Simulation summary

Formula, Space group, Case, Theory, Remark, Result
Ni1 Si1, No. 62, "interstitial I diffusion, host Si pushed off its site and replaced by I in the relaxed initial state", r2SCAN meta-GGA, "not checked against measurements; the lowest interstitial has a host atom off its site, which may take a high barrier to reach; the small cell strains the interstitial, raising its energy; the small cell strains the saddle, raising its energy", "Em (3D diffusion, without ZPE) 2.40 eV; zero-point-corrected energy barrier to three-dimensional migration 2.39 eV"
fluorinated β-Ga₂O₃ (010) surface with an F coverage of 11.6 nm⁻², -, "ligand transfer F* + SiF3Cl → Cl* + SiF4, which hands Cl to a top Ga atom (originally bonded to 3 F and 2 O), 1.37 nm² surface cell", HSE06-D3(BJ)//r2SCAN+rVV10, "not checked against measurements; the surface is metastable, as it has a lower form", "relative energy of the most stable bound configuration found, referenced to the separated reactants -1.54 eV"
the gas-phase ligand exchange RhCl(CO)2 + Ga(CH3)3 → Rh(CH3)(CO)2 + Ga(CH3)2Cl, -, -, collision-limit rate theory on CCSD(T)//ωB97X-D3(BJ), "not checked against measurements; no saddle was found, and the real rate may be far lower; the pair may be trapped as a complex", upper-bound log₁₀[k∞(100 °C)/(cm³ molec⁻¹ s⁻¹)] -9.6; upper-bound log₁₀[k∞(200 °C)/(cm³ molec⁻¹ s⁻¹)] -9.6; upper-bound log₁₀[k∞(300 °C)/(cm³ molec⁻¹ s⁻¹)] -9.5; upper-bound log₁₀[k∞(400 °C)/(cm³ molec⁻¹ s⁻¹)] -9.5
amorphous SiO₂ with a surface OH density of 4.1 nm⁻², -, "band of the bend of OH bonded to Si (mixed with the Si-O stretch of OH bonded to Si; the lower in wavenumber of 2 such; 2 modes per cell) at the reacting site after the step O-H* + (O)2Hf(C5H5)(NMe2)* → (O)3Hf(C5H5)* + HNMe2 (earlier: HfCp(NMe2)3 binds at O-H and loses NMe2 as HNMe2, then the grafted group loses NMe2 as HNMe2 to another O-H), cell area 1.5 nm²", DFT (PBEsol), "not checked against measurements; one small patch, and a learned potential made the glass; the product may have lower forms; rough, from few k-points", sum of the two in-plane components of the infrared intensity per cell 530 km/mol